BEEF-vdW on rev-vdW-DF2 geometries predicts that an ordered monolayer of the phosphonic acid C2H7O3P (R-PO(OH)2 → RPO3H* + ½ H2, R = ethyl) on clean Ru(0001) single-crystal surface (3.97 molecules per nm², 1 per cell) (remark: not checked against measurements) has a monolayer formation energy per molecule from the uncoated substrate and the vapor (negative values favorable) of -1.57 eV and a work function of the bare surface of 5.23 eV.

HSE gives F on O's site in amorphous In-Ga-Zn oxide (In:Ga:Zn = 5:1:6) (at an O site originally bonded to In at 2.14 Å, In at 2.20 Å, In at 2.21 Å, Fermi level at the conduction band minimum, against ½F2 and ½O2) (remark: a learned potential made the glass; not checked against measurements; one site in one model; includes a lasting rearrangement of the glass) a ΔEf (charge -1) of -0.07 eV.

scalar-relativistic CCSD(T) predicts that the N + Cr system (two neutral atoms in free space) (lowest electronic state found, relative to the separate atoms) (remark: not checked against measurements) has an interatomic potential at 1.4 Å of -2.786 eV.

scalar-relativistic MP2 predicts that the Ne + Ru system (two neutral atoms in free space) (lowest electronic state found, spin-unrestricted) (remark: unlike r2SCAN's) has a net number of unpaired electrons at 0.25 Å of 0.00 and a net number of unpaired electrons at 0.3 Å of 0.00.

r2SCAN+rVV10 predicts that the band of the bend of OH bonded to two Hf (mixed with the Hf-O stretch of OH bonded to two Hf; the 4th highest in wavenumber of 5 such; one mode per cell) at the reacting site after the step (O)2HfCl2* + H2O → (O)2HfCl(OH)* + HCl (earlier: HfCl4 binds at O-H and loses Cl as HCl, then the grafted group loses Cl as HCl to another O-H) on hydroxylated m-HfO₂(-111) (2.3 terminal OH and 2.3 μ-OH per nm²) (1.3 nm² cell) (remark: the product may have lower forms; less sure, as it couples to atoms that were held) has a band composition (share of the assigned motion) of 60 %.

r²SCAN predicts that a Ga atom (with a share of the trapped electrons; neighbours O at 1.83, 1.87 and 1.93 Å; nearest metal Zn at 2.74 Å; 1.57 Å from the defect) at an O vacancy (charge 0; the missing O was bonded to 1 In, 1 Ga and 2 Zn; nearest metals Ga at 1.6 Å, In at 1.7 Å, Zn at 2.4 Å, Zn at 2.5 Å and Zn at 3.5 Å) in amorphous 4:1:1 indium-gallium-zinc oxide (remark: such values missed their lab check; a learned potential made the glass; the sign means little, as η is near 1) has a ⁷¹Ga NMR quadrupolar coupling parameter C_Q of 15.8 MHz and an electric-field-gradient (EFG) asymmetry η of 0.94.

GGA-PBEsol predicts that wurtzite Al₀.₇₅Sc₀.₂₅N:Hf with 6.25% cation-site substitution and 2.08% of cation sites vacant for charge compensation ((0001) film at +1% biaxial strain, one quasi-random Al32Sc12Hf3N48 cell, single domain) (remark: the same calculation in r2SCAN+rVV10 missed its lab check) has a d33,f along the film normal of 19.38 pm/V.

HISS predicts that one F atom replacing one O atom in amorphous Ga-Zn oxide (Ga:Zn atomic ratio 1:2) (at an O site originally bonded to Ga at 1.89 Å, Zn at 1.96 Å, Zn at 2.01 Å, Zn at 2.02 Å) (remark: a learned potential made the glass; not checked against measurements; one site in one model) has an energy change on filling the oxygen vacancy from ½F₂ (charge 0 before and +1 after, Fermi level at the conduction band edge, negative if favourable) of -4.27 eV and an energy change on filling the oxygen vacancy from ½F₂ (charge +2 before and +1 after, Fermi level at the conduction band edge, negative if favourable) of -5.45 eV.

r²SCAN gives a Zn atom (bonded to 5 O; 3.65 Å from the defect) at interstitial H (charge +1; as a hydroxyl; nearest metals Ga at 2.4 Å, In at 2.6 Å, Ga at 2.8 Å, Ga at 2.9 Å and Zn at 3.0 Å) in amorphous InGaZnO₄ (remark: such values missed their lab check; a learned potential made the glass; includes a lasting rearrangement of the glass) an electric quadrupole interaction constant C_Q(⁶⁷Zn) of -20.1 MHz and an electric-field-gradient (EFG) asymmetry η of 0.67.

harmonic transition-state theory on r2SCAN+rVV10//rev-vdW-DF2 gives the CH₂CHCO* + O* → CHCHCO* + OH* step on the (0001) surface of Co (remark: the same calculation in rev-vdW-DF2 missed its lab check on barriers) a log10(kf/s⁻¹) at 200 °C, per site at unit coverages of 3.4, a log10(kf/s⁻¹) at 300 °C, per site at unit coverages of 5.1, a log10(kf/s⁻¹) at 400 °C, per site at unit coverages of 6.4 and a common logarithm of the rate constant of the back reaction in s⁻¹ per site, at 300 °C and unit coverages of 5.4.

rev-vdW-DF2 with HSE06 band edges gives La incorporated on the In sublattice (LaIn) in ordered In₀.₁₂₅Al₀.₈₇₅N [Cm] (an ordered alloy, with the pure elements as reservoirs) (remark: not checked against measurements) a midgap formation energy of -0.09 eV and a most stable charge state with the Fermi level at midgap of 0.00 e.

r2SCAN on HSE06 geometries predicts that F incorporated on the C sublattice next to N incorporated on the C sublattice (FC–NC) in 4H-SiC [P6₃mc] (4H polytype, charge +1, spin 1/2, on the hexagonal site of C and the quasi-cubic site of C, about C1 symmetry, nucleus: Si with 3 C at 1.87 to 1.99 Å, 3.11 Å from the atom with the most spin) (remark: this charge is never the stable one; rough, as it's sensitive to the k-mesh; the isotropic part lacks core polarization) has a ²⁹Si isotropic hyperfine coupling constant of 48.6 MHz and an anisotropic ²⁹Si hyperfine constant b (A∥ = a + 2b) of -5.50 MHz.